Simulation summary

Calculations on the gas-phase dissociative electron attachment e⁻ + SiF2(OiPr) → SiF(OiPr) + F⁻ with PBE0-D3(BJ)//ωB97X-D3(BJ) (remark: not checked against measurements) yield a thermochemical threshold at 0 K of 1.29 eV.
Calculations on a Si self-interstitial (Si_i) in zinc blende Si0.5Ge0.5 (an ordered alloy, charge -1, spin 1/2, about C1 symmetry, nucleus: Si with 1 Si at 2.37 Å and 3 Ge at 2.41 to 2.42 Å, 2.92 Å from the atom with the most spin) with r2SCAN on HSE06 geometries (remark: the state is in doubt; probably depends on the cell's size) yield a net spin within the atom's Voronoi cell of 0.040 electrons.
With HSE06 on r2SCAN geometries, we obtain for an O atom (bonded to 4 In; 3.85 Å from the defect) at an O vacancy holding one H (charge +1; as H on metal; the missing O was bonded to 3 In; nearest metals In at 2.3 Å, In at 2.7 Å, In at 2.8 Å, In at 2.8 Å and In at 3.6 Å) in In2O3 (amorphous) (remark: such values missed their lab check; a learned potential made the glass) a ¹⁷O quadrupolar coupling constant C_Q of 1.74 MHz.
Calculations on a pair of Al atoms, each substituting for Ru, in Ru (ruthenium metal) [#194] (96-atom host supercell) with RPBE on rescaled r2SCAN geometries (remark: not checked against measurements; the interaction reaches far, so further shells and periodic images may matter; only an order of magnitude, with no vibrational entropy) yield a log10 of the equilibrium association constant K = [XY]/([X][Y]) in dilute solution at 100 °C (pair and free-solute concentrations per host atom) of 2.0 and a log10 of the equilibrium association constant K = [XY]/([X][Y]) in dilute solution at 400 °C (pair and free-solute concentrations per host atom) of 1.5.
Calculations on gaseous TaH2F2 (name: difluorodihydridotantalum) with binary-encounter-Bethe (BEB) theory on Hartree-Fock orbitals with an ωB97M-V threshold (remark: not checked against measurements; Hartree-Fock's electronic state may differ from DFT's) yield a total electron-impact ionization cross section at 10 eV of 0.134 Å², a total electron-impact ionization cross section at 12 eV of 0.299 Å², a total electron-impact ionization cross section at 15 eV of 0.926 Å², a total electron-impact ionization cross section at 20 eV of 2.16 Å², a total electron-impact ionization cross section at 30 eV of 4.34 Å² and a total electron-impact ionization cross section at 50 eV of 6.14 Å².
Calculations on 7.9 N atoms per nm² between two CsCl-type RuAl(110) crystals (bottom-up layer sequence, 0° between close-packed rows) with r2SCAN meta-GGA (remark: this method missed its lab check; an idealized interface; it has moments that may be an artifact; a lower structure may exist) yield a smallest work of separation among the possible fracture planes of 3.06 J/m².
With optB88-vdW on rev-vdW-DF2 geometries, we obtain for an ordered monolayer of the sulfonic acid C12H26O3S (R-SO3H → RSO3* + ½ H2, R = dodecyl) on bare Cu(111) (4.55 molecules per nm², 1 per cell) (remark: not checked against measurements; noisy by about 0.05 eV) a bare-substrate work function of 5.09 eV.
Calculations on tetrakis(dimethylamido)hafnium adsorbed on a full inhibitor layer of acetic acid (bound by AcOH + OH* → C2H3O2* + H2O; 5.6 per nm²) on native copper oxide modeled as Cu2O(100) with 5.6 bridging OH nm⁻² (1.43 nm² surface unit cell, gas-phase pressure of 10 Pa) with transition-state theory on r2SCAN+rVV10 (remark: not checked against measurements; with estimated vibrations) yield a log10 of the equilibrium site occupancy (fraction of sites) by the intact molecule at 250 °C, neglecting reactions of -14.4.